Computed values

RbKAgSb (space group P21/m) by r2SCAN+rVV10 => energy offset between the first and second valence bands 0.18 eV
Cd6GeO8 (space group Fm-3m, no. 225) by r2SCAN => energy offset between the first and second valence bands 0.00 eV
Y2O2IBr (space group P4mm, no. 99) by r2SCAN+rVV10 => energy offset between the first and second valence bands 0.68 eV
C12H14ClNO2S (space group P-1, no. 2) by r2SCAN+rVV10 => energy offset between the first and second valence bands 0.00 eV
CsCaNdBr6 (space group P-31c) by r2SCAN+rVV10 => energy offset between the first and second valence bands 0.00 eV
K3IrF8 (space group I4/mmm, no. 139) by r2SCAN => energy offset between the first and second valence bands 0.00 eV
Ca(HF2)2 (space group Fddd, no. 70) by r2SCAN => energy offset between the first and second valence bands 0.05 eV
RbNaSiS3 (space group P-1, no. 2) by r2SCAN+rVV10 => energy offset between the first and second valence bands 0.01 eV
TlCdSF (space group R-3m, no. 166) by r2SCAN+rVV10 => energy offset between the first and second valence bands 0.55 eV
CsZnInCl4 (space group P21/m) by r2SCAN+rVV10 => energy offset between the first and second valence bands 0.00 eV
CsRbAs2S4 (space group C2, no. 5) by r2SCAN+rVV10 => energy offset between the first and second valence bands 0.18 eV
(C2H6OS)(CH2Cl2) (space group P-1, no. 2) by r2SCAN+rVV10 => energy offset between the first and second valence bands 0.01 eV
Na4Ra3P4 (space group Immm) by r2SCAN+rVV10 => energy offset between the first and second valence bands 0.01 eV
half-Heusler ScPdSb by r2SCAN => energy offset between the first and second valence bands 0.00 eV
BaLa2CdO5 (space group I4/mcm, no. 140) by r2SCAN => energy offset between the first and second valence bands 0.00 eV
corundum-type Mg4Ta2O9 by r2SCAN => energy offset between the first and second valence bands 0.00 eV
olivine-type Mg2SiS4 (space group Pnma, no. 62) by r2SCAN => energy offset between the first and second valence bands 0.12 eV
AgMoO2(AsO4) (space group P212121, no. 19) by r2SCAN => energy offset between the first and second valence bands 0.00 eV
Ag2GeSiSe4 (space group Pmn21) by r2SCAN+rVV10 => energy offset between the first and second valence bands 0.00 eV
Ba2OsH6 (space group Fm-3m) by r2SCAN => energy offset between the first and second valence bands 0.00 eV
Hf2ZrNi4Sb4 (space group I-42m) by r2SCAN => energy offset between the first and second valence bands 0.00 eV
AuGa5Te8 (space group P-42m, no. 111) by r2SCAN+rVV10 => energy offset between the first and second valence bands 0.00 eV
CsCl2F (space group P4/mmm) by r2SCAN+rVV10 => energy offset between the first and second valence bands 0.00 eV
C8H18N2O4 (space group C2/m) by r2SCAN+rVV10 => energy offset between the first and second valence bands 0.07 eV
YMgInTe3 (space group Cmcm, no. 63) by r2SCAN+rVV10 => energy offset between the first and second valence bands 0.23 eV
C38H32F2N2Si2 (space group P-1) by r2SCAN+rVV10 => energy offset between the first and second valence bands 0.04 eV
trigonal BiF3 by r2SCAN => energy offset between the first and second valence bands 0.00 eV
Cs2ZnH4 (space group Pnma, no. 62) by r2SCAN => energy offset between the first and second valence bands 0.00 eV
InTaO4 (space group I41md) by r2SCAN => energy offset between the first and second valence bands 0.31 eV
Cs3NpO4(OH)2·3H2O (space group C2/c, no. 15) by r2SCAN => energy offset between the first and second valence bands 0.00 eV
Cu3TaTe2Se2 (space group Cmm2, no. 35) by r2SCAN+rVV10 => energy offset between the first and second valence bands 0.02 eV
C22H18O6 (space group C2) by r2SCAN+rVV10 => energy offset between the first and second valence bands 0.22 eV